Simulation summary

tetragonal NbSiC2 (P-4m2, no. 115) / PBE / second-order elastic constant C13 141.9 GPa / second-order elastic constant C33 300.2 GPa / second-order elastic constant C44 59.89 GPa
hcp elemental silver (P63/mmc, no. 194), +1.2% biaxial strain in the (10-10) plane / optB88-vdW / lowest ω_opt(Γ) (< 0 if imaginary) 60.67 1/cm
monoclinic HgZn3S3Te (Cm, no. 8) / r2SCAN / volume 23 Å3/atom
InGaTe3 (C2/m) / PBEsol / lattice constant a 18.08 Å / cell length b 4.305 Å / unit cell dimension c 8.093 Å / ρ 6.165 g/cm3 / average nearest-neighbor distance 2.780 Å / interaxial angle β in the conventional cell 104.0 deg
triclinic CdVAsO6 (P-1, no. 2) / PBEsol / ρ 5.307 g/cm3 / average nearest-neighbor distance 1.804 Å / lattice constant a 4.957 Å / cell length b 6.718 Å / unit cell dimension c 7.139 Å / mean As-site bond distance (CN = 6) 1.873 Å
ZrTi3O8 (P-4m2), -3.6% biaxial strain in the (110) plane, other dimensions held / PBE / CBM effective mass 0.62 mₑ
trigonal SnSi2CGe2 (P3m1, no. 156), at 15 GPa / rSCAN / density of electronic states g(E) within roughly 0.4 eV on either side of the Fermi level 0.132 states/eV per atom
CaB2I8 (P-3m1) / vdW-DF / mh* (harmonic average over directions) 1.157 mₑ
TaTe2 (tantalum(IV) telluride), sheet / PBE / work function φ 4.4 eV
Ga2PAs (P3m1) / MS2 / calculated minimum direct band gap 1.256 eV [measured: GaP0.5As0.5 (alloy, F-43m): smallest direct gap 2.04 eV (polycrystal, 1e+17 carriers per cm³, 300 K, electroreflectance)]
ScTaN2 (P63/mmc), +3% shear strain between [0001] and [1-100] / PBE / calculated Eg 0.0 eV
rhombohedral B4N3P (R-3m, no. 166), +1.5% shear strain between [1-100] and [11-20] / PBE+D3(BJ) / calculated Eg 2.3 eV